a-SiCN:H with 21 at.% H (modeled as Si₄₆N₃₂C₂₆H₂₈), one CO molecule, at one cell's lowest site, centred 2.35 Å from the nearest atom of the undisturbed glass, closest contact C to H 2.28 Å, at rest by r²SCAN+rVV10 (remark: the glass is a bond-switching model; for the intact gas, which may also react with the glass) => Bader charge of the molecule -0.05 e, bond length in the molecule 1.139 Å, largest displacement of an atom of the glass 0.13 Å, strain energy of the glass 0.03 eV
bare W(110), reaction Mo(CO)6 → Mo(CO)5* + CO* at a full inhibitor layer of ethanol (bound by EtOH → C2H5O* + ½ H2; 6.7 per nm²), less one molecule per cell,, 1.48 nm² cell by r²SCAN+rVV10 (remark: not checked against measurements; the inhibitors move aside, over an unknown barrier; the reference layer relaxed to a lower form; the top may be a constrained point on the way into the layer) => transition-state energy (relative to the separated reactants) 1.22 eV, shift of the transition-state energy by the inhibitor (inhibited less uninhibited surface, each at its best site) 6.82 eV
hydroxylated α-Al₂O₃(0001) (15.3 bridging OH/nm²), band of the O-H stretch of hydrogen-bonded OH bonded to two Al (one mode per cell) at the reacting site after the step O-H* + O-HfCl3* → (O)2HfCl2* + HCl (earlier: HfCl4 binds at O-H and loses Cl as HCl), 1.4 nm² cell by r²SCAN+rVV10 (remark: such values missed their lab check in r2SCAN+rVV10; the product may have lower forms; rough for a hydrogen-bonded group) => anharmonic wavenumber (Morse estimate) 3454 cm-1
AlFI* → AlI* + F* on Al/Rh-terminated RhAl(110) by r²SCAN+rVV10//rev-vdW-DF2 (remark: this method puts whole depositions too far uphill; a pose with a barely broken bond is lower) => reaction energy (each species adsorbed separately) 0.81 eV
homogeneous gas-phase silylation step SnCl₄ + SiH₂Cl₂ → Sn(SiHCl₂)Cl₃ + HCl by r²SCAN-D4//ωB97X-D3(BJ) (remark: not checked against measurements) => reaction enthalpy at 298 K 45.6 kJ/mol
homogeneous gas-phase silylation step NbCl₅ + SiHCl₃ → Nb(SiCl₃)Cl₄ + HCl by PW6B95-D3(BJ)//ωB97X-D3(BJ) (remark: not checked against measurements) => activation enthalpy at 298 K (from separated reactants, singlet path) 115.7 kJ/mol
gas-phase reaction CH3C(O)OH + SiH(NH2)3 → H2 + Si(NH2)3(OC(O)(CH3)), second reactant: a molecular model of a hydride on nitride; surface modeled: silicon nitride by ωB97X-D3(BJ) => H-H distance (new bond in the first product) 0.76 Å, H-H Mayer bond order (new bond in the first product) 1.00, Si-O distance (new bond in the second product) 1.70 Å, Si-O Mayer bond order (new bond in the second product) 1.00, Hirshfeld charge on the Si in the second product 0.50 e
one extra Cu atom in porous carbon-doped silicon oxide (SiCOH) with two methyl groups for each three Si, charge +1, mean over cells by r2SCAN (remark: the glass is a bond-switching model) => Bader charge of Cu (at the start of migration) 0.71 e, net spin moment (at the start of migration) 0 μB, distance from Cu to its nearest atom (at the start of migration) 1.87 Å, strain energy of the glass (at the start of migration) 0.64 eV
reaction Ru(Me-amd)2(CO)* → Ru(Me-amd)2* + CO* on Al-terminated RuAl(100), Me-amd: N,N'-dimethylacetamidinate by RPBE//rev-vdW-DF2 => activation barrier from the adsorbed reactant 1.80 eV
the gas-phase reaction NiCl2(CO) → NiCl2 + CO by a collision-limit estimate on ωB97M(2)//PBE0-D3(BJ) (remark: not checked against measurements; a ground state's spin is unsure) => log10 of an upper bound on the high-pressure rate constant in s⁻¹ (200 °C) 9.2, log10 of an upper bound on the high-pressure rate constant in s⁻¹ (300 °C) 10.4, log10 of an upper bound on the high-pressure rate constant in s⁻¹ (400 °C) 11.2
4H-SiC (space group #186), Mo(C) center, 4H polytype, hexagonal (h) C site, neutral, Mo relaxed off the site, like an interstitial beside a vacancy, 1e20 defects/cm³, averaged over directions by HSE06 (partly with r²SCAN force constants) + T-matrix and Boltzmann transport (remark: the same calculation in r2SCAN missed its lab check; from a small supercell, whose images affect the defect strongly) => lattice thermal conductivity at 300 K (with only the defect's mass change) 182 W/(m K), lattice thermal conductivity at 300 K (with only the defect's force-constant change) 232 W/(m K)
β-Si₃N₄ (space group #176), (Ge(Si) + Oᵢ) complex, charge -1, spin 1/2, about C1 symmetry, nucleus: Si with 4 N at 1.71 to 1.74 Å, 2.84 Å from the atom with the most spin by HSE06 (remark: this charge is never the stable one; the isotropic part lacks core polarization) => isotropic ²⁹Si hyperfine coupling a 2.50 MHz, axial ²⁹Si hyperfine coupling b (A∥ = a + 2b) -0.86 MHz
bixbyite Y₂O₃, B(O) center, with the pure elements as reservoirs by HSE06 (remark: not checked against measurements) => formation energy with Fermi level in mid gap 5.45 eV, most stable charge with Fermi level in mid gap 4 e, formation energy with Fermi level at valence band top (charge +4) -5.86 eV, formation energy with Fermi level at valence band top (charge +3) -2.92 eV, formation energy with Fermi level at valence band top (charge +2) 0.63 eV, formation energy with Fermi level at valence band top (charge 0) 9.16 eV
the reaction Ti(CH3CH(CH3)O)2(NH)* → Ti(CH3CH(CH3)O)(NH)* + CH3CH(CH3)O* on N/Ti-terminated TiN(100) by harmonic transition-state theory on optB88-vdW//rev-vdW-DF2 (remark: the same calculation in rev-vdW-DF2 missed its lab check on barriers) => log10 of the forward rate constant in s⁻¹ (200 °C) -5.0, log10 of the forward rate constant in s⁻¹ (300 °C) -1.9, log10 of the forward rate constant in s⁻¹ (400 °C) 0.2, log10 of the backward rate constant in s⁻¹ (300 °C, per site at unit coverages) 7.6
SiMe3(NMe2) adsorbed on dried amorphous SiO2, with strained, exposed Si and 1.4 free OH per nm², coverage 0.69 per nm², intact by r²SCAN+rVV10 (remark: one small patch, and a learned potential made the glass; the surface is metastable, as it has a lower form) => deformation energy of the surface 1.38 eV, deformation energy of the adsorbate 0.41 eV, interaction energy of the deformed adsorbate and surface -3.64 eV, nonlocal dispersion term of the adsorption energy -0.51 eV
F₂(ads) on bare monoclinic-phase HfO₂(-111), coverage 0.76 per nm², reacted: split into 2 × F (on Hf), 1 F-F bond opened by ωB97M-V//r²SCAN+rVV10 (remark: not checked against measurements) => reactive adsorption energy from the gas (negative if exothermic) -3.87 eV
rubidium-intercalated graphite (RbC₈), r2SCAN structure, axes a < b < c by r²SCAN + spin-orbit coupling => mean Fermi velocity 7.08 ×10⁵ m/s
otherwise hydrogen-terminated silicon (001)-(2×1) with one germanium atom in the nearest equivalent top site not bonded to the reaction site, reaction Cl* + H* → HCl(g) (recombinative desorption) at neighbouring atoms of two dimers in one row (Si-Cl and Si-H), 2.36 nm² cell by transition-state theory on HSE06-D3(BJ)//r²SCAN+rVV10 with a CCSD(T) cluster correction (remark: r2SCAN+rVV10 missed its lab check on barriers; a lower path may exist; the saddle may be that of another motion) => log10 of the rate constant of crossing the barrier in s⁻¹ (400 °C) -9.5, log10 of the rate constant of crossing the barrier in s⁻¹ (600 °C) -3.9, log10 of the rate constant of crossing the barrier in s⁻¹ (800 °C) -0.4, log10 of the rate constant of crossing the barrier in s⁻¹ (1000 °C) 2.0
gas-phase dissociation Mo(NtBu)2(NMe2)⁻ → Mo(NtBu)(NMe2) + NtBu⁻ by ωB97M-V//ωB97X-D3(BJ) (remark: not checked against measurements) => dissociation energy at 0 K 5.67 eV
monoclinic ordered Hf₀.₅Zr₀.₅O₂ (space group #7), F(O) center, an ordered alloy, in its lowest form at each charge by HSE06 (remark: not checked against measurements) => lowest principal value of the elastic dipole (positive if it expands the crystal) (charge +1, Fermi level at the valence band top) -2.9 eV, middle principal value of the elastic dipole (positive if it expands the crystal) (charge +1, Fermi level at the valence band top) 1.6 eV, highest principal value of the elastic dipole (positive if it expands the crystal) (charge +1, Fermi level at the valence band top) 3.6 eV
SiHF₂–TiSi₂(131) adsorption system (Strukturbericht C54 substrate, Si/Ti termination, Miller indices in the a < b < c setting) by rev-vdW-DF2 => shortest bond from adsorbate Si to surface Si 2.48 Å, shortest bond from adsorbate Si to surface Ti 2.67 Å, shortest bond from adsorbate H to surface Ti 1.91 Å, shortest bond from adsorbate F to surface Ti 2.15 Å, longest F-Si bond length within the adsorbate 1.77 Å, Si-H bond length within the adsorbate 1.65 Å
the reaction CCHCH2CHCCH2CH2CO* → CCHCH2CHCCHCH2CO* + H* on Ir(111) by r²SCAN+rVV10//rev-vdW-DF2 (remark: the same calculation in rev-vdW-DF2 missed its lab check) => activation barrier from the adsorbed reactant 0.99 eV
AlBr2Cl adsorbed on Al-terminated Al3Ti(110) by rev-vdW-DF2 (remark: this method missed its lab check on binding energies) => harmonic free energy of adsorption at 10 Pa (200 °C) -0.83 eV, harmonic free energy of adsorption at 10 Pa (300 °C) -0.57 eV, harmonic free energy of adsorption at 10 Pa (400 °C) -0.31 eV
CH₂CHCH/Rh(211) adsorption system by RPBE//rev-vdW-DF2 (remark: the same calculation in rev-vdW-DF2 missed its lab check) => formation energy (against CH4(g) and H2(g)) 3.33 eV